Calculations on an O atom (bonded to 1 Ga and 2 Zn; to 2 Ga and 2 Zn without the defect; 2.86 Å from the defect) at an O vacancy (charge +2; the missing O was bonded to 3 Ga; nearest metals Ga at 1.7 Å, Ga at 1.9 Å, Zn at 3.1 Å, Zn at 3.3 Å and Ga at 3.4 Å) in amorphous 1:3:2 indium-gallium-zinc oxide with DFT (r2SCAN) (remark: not checked against measurements; a learned potential made the glass; includes a lasting rearrangement of the glass; without the cell's charged background, about 0.2 eV higher per unit of positive charge; with the core hole its sign may differ) yield an initial-state oxygen 1s core-electron binding energy minus its mean value in the film without defects of -0.29 eV and a ΔE<sub>B</sub>(O 1s, initial state) with respect to the same site in the defect-free cell of -0.91 eV.
With rev-vdW-DF2, we obtain for a single Bi atom adsorbed on a suspended 2H-MoTe<sub>2</sub> monolayer (remark: not checked against measurements) an energy of formation when neutral, from solid bismuth of 2.32 eV.
Calculations on SiF<sub>2</sub>CH<sub>3</sub> on Si-terminated NiSi<sub>2</sub>(111) with rev-vdW-DF2 yield a nearest-neighbor distance from adsorbate Si to surface Si of 2.35 Å, a r(C–H) within the adsorbate of 1.10 Å, a r(C–Si) within the adsorbate of 1.85 Å and a r(Si–F) within the adsorbate of 1.61 Å.
Calculations on Si-site Al at the commensurate tetragonal WSi<sub>2</sub>(110)/TiN(111) heterointerface, Ti-terminated on the TiN side (one solute atom per 0.71 nm², matched at 4:9 surface cells, rotated by 0.2°, TiN strained by 1.2% and 0.4%) with DFT (PBEsol) (remark: not checked against measurements; an idealized interface, with no sites tried inside the TiN) yield a minimum segregation energy over all sites, relative to a substitutional site in bulk WSi<sub>2</sub> (negative if bound) of 0.05 eV.
Calculations on the gas-phase dissociative ionization e⁻ + HNMe2 → NHMe⁺ (rearranged) + CH3 + 2 e⁻ (parent molecule: dimethylamine) with PBE0-D3(BJ)//ωB97X-D3(BJ) yield a 0 K thermochemical limit for the reaction of 9.42 eV.
Calculations on a substitutional Nb impurity at the C site (Nb<sub>C</sub>) in beta-SiC (charge +1, Nb relaxed off the site, no free-carrier scattering, 1e20 defects/cm³) with PBEsol (partly with r2SCAN force constants) + T-matrix and Boltzmann transport (remark: the same calculation in r2SCAN missed its lab check on dopants that give free carriers; the defect's scattering is probably a little low; from a small supercell, whose images affect the defect strongly) yield an average phonon-defect scattering rate at 2 THz of 1.8 ns⁻¹, an average phonon-defect scattering rate at 3 THz of 33 ns⁻¹, an average phonon-defect scattering rate at 4 THz of 480 ns⁻¹, an average phonon-defect scattering rate at 6 THz of 120 ns⁻¹, an average phonon-defect scattering rate at 8 THz of 200 ns⁻¹ and an average phonon-defect scattering rate at 12 THz of 170 ns⁻¹.
With DFT (r2SCAN), we obtain for an additional N atom in a-W<sub>2</sub>N (in one cell, at the highest saddle of the easiest endless path, with nearby atoms W 1.91, W 1.92, W 2.00 Å away, without zero-point energy) (remark: not checked against measurements; the glass itself settled at a site, which makes this unsure; the glass itself settled at a saddle, which makes this unsure; exchange with the host's own atoms wasn't searched, and may be easier; for H in metallic glasses such barriers are mostly above the measured ones; a learned potential made the glass) an energy barrier to diffusion E<sub>diff</sub> of 3.31 eV.
With optB88-vdW//r2SCAN+rVV10, we obtain for the reaction MoCp2H2 → C10H11Mo* + H* (by C-H scission; MoCp2H2 = bis(cyclopentadienyl)dihydridomolybdenum) on Co(0001) (clean surface) (0.84 nm² cell) (remark: not checked against measurements) an energy of the adsorbed products relative to the separated reactants of -2.02 eV.
Calculations on the protolytic elimination of H<sub>2</sub> from IrH(CO)<sub>4</sub> + HCOOH to form Ir(HCOO)(CO)<sub>4</sub> in the gas phase with ωB97M-V//ωB97X-D3(BJ) (remark: this method missed its lab check on transition metals' reaction enthalpies) yield a H(products) − H(reactants) at 298 K of 56.7 kJ/mol, a Δ<sub>r</sub>G(100 °C, 1 bar) of 74.3 kJ/mol, a Δ<sub>r</sub>G(200 °C, 1 bar) of 78.9 kJ/mol, a Δ<sub>r</sub>G(300 °C, 1 bar) of 83.1 kJ/mol and a Δ<sub>r</sub>G(400 °C, 1 bar) of 87.0 kJ/mol.
With PBEsol (partly with r2SCAN force constants) + T-matrix and Boltzmann transport, we obtain for Se on O's site in ZnInGaO4 [R3m] (ordered model, (1 Ga + 3 Zn)-coordinated O site, neutral, 1e20 defects/cm³, averaged over directions) (remark: the same calculation in r2SCAN missed its lab check; the real, disordered material conducts heat much less well; probably a little high, from the phonon mesh) a reduction in lattice thermal conductivity at 300 K of 22 % and an additional thermal resistivity at 300 K of 12 m K/kW.
With DFT (PBEsol), we obtain for a lone Cu adatom on the Ta-alloyed W(110) surface, with Ta in 25% of top-layer sites (remark: the same calculation in r2SCAN+rVV10 missed its lab check on metal adatoms; the added element's arrangement is assumed) an energy change on adsorbing an isolated atom on the surface (negative if bound) of -3.932 eV.
With ωB97M-V/SMD//B3LYP-D4, we obtain for Sc(OH)<sub>2</sub>(H<sub>2</sub>O)-NHSc(OH)<sub>2</sub>(H<sub>2</sub>O) (ScN cluster model) + HF + H<sub>3</sub>O⁺ at TS1 of aqueous Sc-N bond cleavage (3 further explicit waters, etchant at 1 mol/L, its parts already together, a path on which the metal first binds the new group; at this point: Sc-F forms) a Sc-N Wiberg bond order (bond to the leaving group) of 0.47, a charge of the central Sc in Knizia's intrinsic atomic orbital scheme of 1.44 e, an IAO charge on the leaving N of -1.01 e and a Sc-F WBO (bond being formed) of 0.08.
Calculations on a substitutional K impurity at the Si site (K<sub>Si</sub>) in alpha-quartz SiO<sub>2</sub> with hybrid DFT (HSE06) (remark: this charge state isn't settled) yield a d<sub>min</sub>(K–O), q = -3 of 2.38 Å and a displacement of K from the lattice site in charge state -3 of 0.40 Å.
With scalar-relativistic ωB97M-V, we obtain for a free pair of neutral rhodium atoms (lowest electronic state found, head-on collision, by centre-of-mass energy) (remark: not checked against measurements) a closest-approach distance at 1000 eV of 0.692 Å and a closest-approach distance at 3000 eV of 0.4944 Å.
Calculations on Cl substituting for Al in an off-center position in Cu<sub>2</sub>Al<sub>3</sub> [P-3m1] (Al (1a) site) with DFT (r2SCAN) yield a point-defect relaxation volume from a 180-site supercell calculation of 11.8 Å^3, a distance from the point-defect atom to the closest copper atom of 2.55 Å, a Δr(Cl), displacement of the defect atom from the site centre of 1.09 Å and a Bader charge of the Cl defect atom of -0.91 e.
With ωB97M-V//ωB97X-D3(BJ), we obtain for gaseous FeO (name: iron monoxide) (remark: the double hybrid and the other functionals disagree) an ionization energy without geometry relaxation of 8.67 eV and an adiabatic ionization potential of 8.66 eV.
Calculations on the reaction AlEt3 → AlEt2* + Et* (AlEt3 = triethylaluminium) at a full inhibitor layer of aniline (bound by aniline → C6H6N* + ½ H2; 2.6 per nm²), less one molecule per cell, on Mo(110) (clean surface) (1.54 nm² cell) with optB88-vdW//r2SCAN+rVV10 (remark: not checked against measurements; an unconfirmed saddle) yield a transition-state energy relative to the separated reactants of -1.48 eV, a surface reaction barrier starting from the adsorbed state of 0.40 eV and a change in transition-state energy due to the inhibitor (inhibited − uninhibited, most favorable site on each) of 0.59 eV.
Calculations on an O vacancy defect (v<sub>O</sub>) in α-Al<sub>2</sub>O<sub>3</sub> (net spin 0 μB at charge +2 and 1 μB at charge +1) with HISS (remark: this method missed its lab check) yield a double donor level (2+/1+) above E<sub>v</sub> of 4.19 eV and a double donor level (2+/1+) below E<sub>c</sub> of 5.26 eV.
Calculations on aqueous-phase [Ru(C<sub>2</sub>H<sub>3</sub>N<sub>3</sub>)(H<sub>2</sub>O)<sub>5</sub>]3+ (octahedral, doublet, ligand bound by 1 ring N, protonated at ring N; ligand, in any protonation state: 1,2,3-triazole) with B3LYP-D4/C-PCM with no outer waters yield a Ru–N(ring) distance of 2.019 Å, a shortest ruthenium–water bond length of 2.026 Å and a longest Ru–water bond distance of 2.092 Å.
Calculations on the reaction CH3C(C)CH3* → CH3C(C)CH2* + H* on Ru(0001) with harmonic transition-state theory on RPBE//rev-vdW-DF2 yield a log10 of the rate constant of the forward reaction in s⁻¹ at 200 °C of 4.8, a log10 of the rate constant of the forward reaction in s⁻¹ at 300 °C of 6.2, a log10 of the rate constant of the forward reaction in s⁻¹ at 400 °C of 7.2 and a lg(k<sub>rev</sub>/s⁻¹) at 300 °C, site-normalised, unit coverages of 5.1.
With PBEsol ΔSCF on r2SCAN geometries, we obtain for a H–vacancy defect pair (H<sub>i</sub>–v<sub>N</sub>) in β-Si<sub>3</sub>N<sub>4</sub> [No. 176] (charge +2, on the N site with 3 Si at 1.73 Å, atom: N with 3 Si at 1.66 to 1.77 Å, 2.8 Å from the defect) (remark: such values missed their lab check) a N 1s binding energy shift with respect to the corresponding site in the pristine bulk of 1.65 eV and a N 1s binding energy minus its site-averaged value in the defect-free lattice of 1.74 eV.
With r2SCAN-D4//ωB97X-D3(BJ), we obtain for the gas-phase ion-pair formation e⁻ + InMe(nPr) → InMe⁻ + nPr⁺ (rearranged) + e⁻ (remark: not checked against measurements) a 0 K thermochemical limit for the reaction of 7.83 eV.
With hybrid DFT (HSE06), we obtain for a regular O atom near the interface of amorphous Al2O3 on amorphous InGaZnO4 (2.0 Å into the amorphous Al2O3 from interface 1, total charge +1, reaction: O-H → H on another O, sought towards the channel's middle) (remark: one path at one site in one model; not checked against measurements) an activation energy of the forward reaction of 0.11 eV, a barrier height for the reverse reaction of 0.40 eV and a ΔE<sub>rxn</sub> of -0.29 eV.
With B2GP-PLYP-D3(BJ)//ωB97X-D3(BJ), we obtain for gas-phase RhF<sub>2</sub>⁺ production via e⁻ + RhF<sub>2</sub>(OH) → RhF<sub>2</sub>⁺ + OH + 2e⁻ (remark: not checked against measurements) a 0 K thermochemical limit for the reaction of 12.77 eV.
Calculations on missing oxygen atom in amorphous In-Ga-Zn oxide with In, Ga and Zn in the atomic ratio 5:1:3 (168-atom sample no. 6) with r2SCAN + transition-state theory (remark: a learned potential made the glass; not checked against measurements) yield an E<sub>a</sub>(D) of the defect (q = +2, 100–400 °C) of 0.99 eV and a log10 of the diffusion prefactor in cm²/s (charge +2, 100 to 400 °C) of -1.4.
With ωB97M-V//ωB97X-D3(BJ), we obtain for the gas-phase reaction GaH<sub>3</sub>(AsH<sub>3</sub>)⁻ (weakly bound complex) → GaH<sub>2</sub>(AsH<sub>3</sub>) + H⁻ (remark: not checked against measurements) a dissociation energy D_0 of 3.20 eV.
With harmonic transition-state theory on r2SCAN+rVV10//rev-vdW-DF2, we obtain for the decomposition of adsorbed SiFI<sub>2</sub> to adsorbed SiFI and adsorbed I on the silicon-terminated (10-11) face of hexagonal MoSi<sub>2</sub> (remark: the same calculation in rev-vdW-DF2 missed its lab check on barriers; the surface itself rearranges) a lg(k<sub>rev</sub>/s⁻¹) at 300 °C, site-normalised, unit coverages of 3.8.
Calculations on the gas-phase dissociative ionization e⁻ + SiEtCl3 → SiCl3 + C2H5⁺ + 2 e⁻ with CCSD(T)//ωB97X-D3(BJ) (remark: not checked against measurements) yield a 0 K thermochemical limit for the reaction of 12.00 eV.
With PBEsol on r2SCAN geometries, we obtain for Ru interstitial in a-Cu<sub>50</sub>Zr<sub>50</sub> (relaxed from the largest voids, mean over sites) (remark: the same calculation in r2SCAN missed its lab check; a learned potential made the glass; some hops end in hardly any well; single hops understate the barrier to diffusion) an E<sub>m</sub> of the easiest single hop of 0.53 eV.
With HSE06 (partly with r2SCAN force constants) + T-matrix and Boltzmann transport, we obtain for a substitutional Zn impurity at the In site (Zn<sub>In</sub>) in InN (charge -1, no free-carrier scattering, 1e20 defects/cm³, averaged over directions) (remark: the same calculation in r2SCAN missed its lab check on dopants that give free carriers; the defect's scattering is probably a little low) a κ<sub>ph</sub> at 300 K for a 20 nm phonon-boundary scattering length of 11.8 W/m-K, a κ<sub>ph</sub> at 300 K for a 100 nm phonon-boundary scattering length of 30.2 W/m-K and a κ<sub>ph</sub> at 300 K for a 1000 nm phonon-boundary scattering length of 63.9 W/m-K.
With PBE0-D3(BJ)//ωB97X-D3(BJ), we obtain for ion-pair production in the gas phase (e + C<sub>2</sub>F<sub>3</sub>Br → CFBr⁺ + CF<sub>2</sub>⁻ + e) (parent molecule: bromotrifluoroethylene) (remark: not checked against measurements) a 0 K thermochemical limit for the reaction of 13.21 eV.
With rev-vdW-DF2//r2SCAN+rVV10, we obtain for the etch reaction 1/2 In2O3(s) + 3 CH3COOH(g) → In(CH3COO)3(g) + 1.5 H2O(g) of bulk solid In<sub>2</sub>O<sub>3</sub> [Ia-3] (remark: only r2SCAN+rVV10 has a lab check's verdict) an energy change of the overall reaction per etched atom of 0.08 eV.